Simulation summary

zinc-blende CdSe was studied in GGA-PBE, where its a-axis length equals 6.184 Å. Experimentally, CdSe (F-43m) has a = 6.05 Å (sphalerite, 298 K). A neutral germanium monovacancy in ZnGeP2 [P-4m2] (32-atom supercell, referenced to the pure elements) was studied in PET-OMAD-S (machine-learned potential), where its E_form equals 3.8 eV. Within GGA-PBE, LiY3S3Se2 [P-62m] is found to have a m_e* of 0.59 m_e. An isolated sheet of 3R-MoSSe (4L) was studied in DFT-LDA (remark: doubtful), where its VBM depth below vacuum equals 6.0 eV. Within r²SCAN+D3(BJ)-ATM, a neutral tungsten monovacancy (next to 1 Mo, 1 Ta and 6 W) in TaW5Mo2 [Pm] (simulation box of 32 atoms) is found to have an electronic DOS in a window of about ±0.4 eV centered on the Fermi energy of 0.492 states/eV per atom. Within HSEsol, the Mg2SSe(11-20) surface [P3m1] (10.3 Å thick layer) is found to have a conduction band minimum below the vacuum level of 3.1 eV. A lead atom occupying a bismuth lattice site (site 2 of 2) in a sheet of Bi2InSbS2Te4 (on 1 of 4 sublattice sites) was studied in r²SCAN, where its max. atomic spin moment m_s equals 0.075 Bohr magnetons. A sheet of Bi2S3 [R-3m] (1 layer) was studied in r²SCAN+D3(BJ), where its cleavage energy E_cl equals 0.3 J/m2. The (10-10) surface of V2AlC MAX phase [P63/mmc] (5.0 Å film) was studied in GGA-PBE, where its work function Φ equals 4.3 eV. Within GGA-PBE, the rock-salt ScN(110) surface [Fm-3m] (6.4 Å thick layer) is found to have a surface energy γ of 2.5 J/m2. the NaLiAsPN4(100) surface [I-4] (4.9 Å thick layer) was studied in GGA-PBEsol, where its conduction band minimum below the vacuum level equals 2.0 eV. The (001) surface of karrooite (MgTi2O5) [Cmcm] (5.1 Å film) was studied in GGA-PBE, where its calculated direct gap E_g,dir equals 3.071 eV. Experimentally, bulk MgTi2O5 (Cmcm) has a band gap of 3.6 eV (298 K). Within GGA-PBE, a sheet of MnPtS4 [P2/m] (1 layer) is found to have a max. atomic spin moment m_s of 2.913 Bohr magnetons. ZrTiO4 [Pmc21] was studied in GGA-PBEsol, where its average volume per atom equals 18 A^3/atom. Within GGA-PBEsol, a gallium atom occupying a nickel lattice site in Cs2NiO2 [I4/mmm] (on 1 of 5 sublattice sites) is found to have a net spin magnetization integrated over the cell of 7 Bohr magnetons and a max. atomic spin moment m_s of 1.086 Bohr magnetons. Within r²SCAN, the (010) surface of Mg2CdHg2S2Te3 [Cm] (6.5 Å film) is found to have a VBM depth below vacuum of 5.7 eV. Within GGA-PBEsol, the GaInAsBi(11-20) surface [P3m1] (6.5 Å thick layer) is found to have a VBM depth below vacuum of 4.6 eV. Within HSE06@PBE, the (110) surface plane of hafnon (HfSiO4) (4.6 Å thick layer) is found to have a calculated direct gap E_g,dir of 5.791 eV. Sn substituting for Sb (site 2 of 2) in Al4AsPSb2 [Pm] (1 in 8) was studied in GGA-PBE, where its a-axis length equals 5.961 Å, its lattice parameter b equals 4.121 Å, its unit-cell parameter c equals 8.425 Å, its mean dopant–neighbour distance over the 4 closest atoms equals 2.652 Å and its change in average atomic volume equals -0.076 %. Within r²SCAN, the MoFe2B4(001) surface [Immm] (18.8 Å thick layer) is found to have an electronic DOS in a window of about ±0.2 eV centered on the Fermi energy of 0.372 states/eV per atom, a spin polarization near the Fermi level of -42.14 % and a max. atomic spin moment m_s of 2.096 Bohr magnetons. Within DFT-LDA, Ga3NAs2 [Cm] is found to have a formation energy per atom of -0.3 eV atom⁻¹. Within GGA-PBE, neutral oxygen at an interstitial site in Nb5Sb4 [I4/m] (27-atom supercell, referenced to the pure elements) is found to have an E_form of -2.5 eV. IrPt3Ag4 [P-6m2] was studied in revPBE (remark: doubtful), where its electronic DOS in a window of about ±0.4 eV centered on the Fermi energy equals 0.676 states/eV per atom. Within GGA-PBE, a magnesium atom occupying a titanium lattice site (site 2 of 3) in ZrTi3Si4 [Pm] (on 1 of 12 sublattice sites) is found to have an a-axis length of 5.120 Å, a lattice parameter b of 3.686 Å, a unit-cell parameter c of 6.721 Å, a mean dopant–neighbour distance over the 7 closest atoms of 2.704 Å and a change in average atomic volume of 1.070 %. Within r²SCAN, a zinc atom occupying an aluminum lattice site (site 1 of 2) in hexagonal Laves phase ZrAl2 (on 1 of 24 sublattice sites) is found to have an a-axis length of 5.269 Å, a unit-cell parameter c of 8.739 Å, a mean dopant–neighbour distance over the 6 closest atoms of 2.609 Å and a change in average atomic volume of -0.304 %. Within GGA-PBEsol, the Zn2SSe(010) surface [Cm] (5.8 Å thick layer) is found to have a surface energy γ of 0.5 J/m2. In2GaAlAs2N2 [Pm] was studied in GGA-PBEsol, where its electronic DOS in a window of about ±0.4 eV centered on the Fermi energy equals 0.096 states/eV per atom. Within PET-MAD-S 1.6 (machine-learned potential), B2AsSb [R3m] is found to have an average volume per atom of 16 A^3/atom. Within PET-MAD-S 1.6 (machine-learned potential), the CdI2-type IrTe2(10-10) surface (10.2 Å thick layer) is found to have a surface energy γ of 0.7 J/m2. A silicon atom occupying an indium lattice site in BInP2 [P-4m2] (on 1 of 8 sublattice sites) was studied in GGA-PBE, where its a-axis length equals 3.576 Å, its unit-cell parameter c equals 5.518 Å, its mean dopant–neighbour distance over the 4 closest atoms equals 2.296 Å and its change in average atomic volume equals -2.243 %. Within DFT-LDA, a (110) thin film of ZnSe (thickness ≈ 8 Å, S substituted for the outermost Se) is found to have a calculated E_gap of 1.9 eV. Within r²SCAN, S substituting for Cl in a sheet of V2Cl3Br3 (8.33% S) (remark: doubtful: the cells may differ in a second way, such as a distortion that only some of them made, so their differences needn't come from the stated change) is found to have a per-atom area change ΔA/A_0 of -2.447 %.